| Compound | Symmetry | Functional | Result |
|---|---|---|---|
| LaMnF$_{5}$ | C2/c | r²SCAN+U | distance to the next valence band of its spin 0.47 eV |
| BiRuO$_{4}$ | Cmcm | r2SCAN | distance to the next valence band of its spin 0.00 eV |
| KFe$_{2}$PdCl$_{8}$ | C2/m | r²SCAN+U+rVV10 | distance to the next valence band of its spin 0.29 eV |
| KLi3Fe(C2O4)3 | C2/c | r²SCAN+U | distance to the next valence band of its spin 0.00 eV; distance to the valence top of the other spin 1.10 eV |
| CoCl2·H2O | Pna21 | r²SCAN+U+rVV10 | distance to the next valence band of its spin 0.09 eV |
| Mg$_{4}$MnSe$_{5}$ | C2/m | r2SCAN | distance to the next valence band of its spin 0.20 eV |
| Eu$_{2}$TeF$_{2}$ | I4/mmm | r2SCAN | distance to the next valence band of its spin 0.00 eV; distance to the valence top of the other spin 1.79 eV |
| La$_{2}$EuB$_{10}$O$_{19}$ | C2 | r2SCAN | distance to the next valence band of its spin 0.00 eV |
| In2VBr6 | R3 | r²SCAN+U+rVV10 | distance to the next valence band of its spin 0.01 eV |
| Pb$_{2}$CeMnO$_{6}$ | C2/m | r²SCAN+U | distance to the next valence band of its spin 0.34 eV |
| FrRbVSe3 | C2/m | r²SCAN+rVV10 | distance to the next valence band of its spin 0.00 eV |
| monazite-type CeAsO$_{4}$ | - | r²SCAN+U | distance to the next valence band of its spin 0.00 eV; distance to the valence top of the other spin 2.63 eV |
| C10H8CoN8O2 | P-1 | r²SCAN+rVV10 | distance to the next valence band of its spin 0.01 eV |
| Rb$_{2}$Pm$_{2}$NpS$_{6}$ | C2/m | r²SCAN+rVV10 | distance to the next valence band of its spin 0.02 eV |
| Ag$_{2}$Zn$_{2}$Cl$_{7}$ | C2/m | r²SCAN+rVV10 | distance to the next valence band of its spin 0.00 eV |
| Li$_{2}$CoSnO$_{4}$ | P2/m | r²SCAN+U | distance to the next valence band of its spin 0.40 eV |
| LaGdCu$_{2}$O$_{2}$S$_{2}$ | P4mm | r2SCAN | distance to the next valence band of its spin 0.00 eV |
| Ca$_{2}$Mn(BO$_{3}$)$_{2}$ | C2/m | r²SCAN+U | distance to the next valence band of its spin 0.33 eV |
| KCrUO6 | P21/c | r²SCAN+U | distance to the next valence band of its spin 0.20 eV |
| Tl2LaCeS4 | P2/m | r²SCAN+rVV10 | distance to the next valence band of its spin 1.03 eV; distance to the valence top of the other spin 1.05 eV |
| FePO$_{4}$ | P2$_{1}$/c | r²SCAN+U | distance to the next valence band of its spin 0.00 eV |
| Na$_{2}$CuCl$_{4}$ | C2/m | r2SCAN | distance to the next valence band of its spin 0.08 eV |
| La9Ni5O19 | Fmm2 | r²SCAN+U | distance to the next valence band of its spin 0.17 eV |
| Cs$_{2}$Cu(SeO$_{3}$)$_{2}$ | C2/m | r2SCAN | distance to the next valence band of its spin 0.98 eV |